Computed values

We ran PBEsol on ScNi$_2$P$_2$ [I4/mmm] and found that its logarithmic average phonon frequency ω$_{log}$ is 23.0 meV and its λ⟨ω²⟩ is 176 meV².

We ran PBEsol on BaRhSi [P4/nmm] and found that its logarithmic average phonon frequency ω$_{log}$ is 11.3 meV and its λ⟨ω²⟩ is 119 meV².